Mg2InSc3Cu6 (No. 71)
functional: r²SCAN
calculated band gap: 0.0 eV

Cd6S5Se (No. 156)
functional: r²SCAN
direction-averaged hole mass mh (harmonic mean): 0.438 m_0

TaOsRh2 (No. 123)
functional: HSE
remark: doubtful: differences from other cells or methods may come from unequal k-meshes, smearings or other settings
lowest optical phonon frequency at Γ (imaginary shown as negative): 132.4 1/cm

BaCaSi4 (No. 164)
functional: HSE
remark: doubtful: it includes the strain energy of another functional's geometry
heat of formation: -0.4 eV per atom